First-principles data

With r²SCAN, we obtain for palladium diffusion by exchange with a vacancy in hexagonal WC [P-6m2] (on W's site, paired with a vacancy of W, rich limits set by the pure elements or spontaneous vacancies, ignoring other compounds) (remark: this method missed its lab check; diffusion in real samples may be far faster) an activation energy of diffusion with equilibrium vacancies, W-rich of 9.50 eV and an activation energy of diffusion with equilibrium vacancies, C-rich of 9.04 eV.
With RPBE on r²SCAN geometries, we obtain for lithium diffusion by exchange with a vacancy in cubic RuTi [Pm-3m] (on Ru's site, paired with a vacancy of Ru, rich limits set by the pure elements or spontaneous vacancies, ignoring other compounds) (remark: the same calculation in r2SCAN missed its lab check; an upper bound; diffusion in real samples may be far faster) an activation energy of diffusion with equilibrium vacancies, Ru-rich of 6.35 eV and an activation energy of diffusion with equilibrium vacancies, Ti-rich of 4.87 eV.
Calculations on Li migration by the vacancy mechanism in HfC [Fm-3m] (on Hf's site, paired with a vacancy of Hf, rich limits set by the pure elements or spontaneous vacancies, ignoring other compounds) with PBEsol on r²SCAN geometries (remark: the same calculation in r2SCAN missed its lab check; diffusion in real samples may be far faster) yield an activation energy of diffusion with equilibrium vacancies, Hf-rich of 10.38 eV and an activation energy of diffusion with equilibrium vacancies, C-rich of 9.16 eV.
With optB86b-vdW on r²SCAN geometries, we obtain for potassium diffusion by exchange with a vacancy in cubic ScAl [Pm-3m] (on Al's site, paired with a vacancy of Al, rich limits set by the pure elements or spontaneous vacancies, ignoring other compounds) (remark: the same calculation in r2SCAN missed its lab check; the whole cell distorts, so it may depend on the cell's size; diffusion in real samples may be far faster) an activation energy of diffusion with equilibrium vacancies, Sc-rich of 2.61 eV and an activation energy of diffusion with equilibrium vacancies, Al-rich of 3.56 eV.